DFT results

Within r2SCAN+SOC, Ni2Pt (space group P-3m1) (on the lattice of Ir2Pt) is found to have a calculated band gap of 0.00 eV.
Within PBEsol, GeSn3TeSe3 (space group #74) (Imma ordering, 50% unlike pairs) is found to have a calculated band gap of 0.00 eV.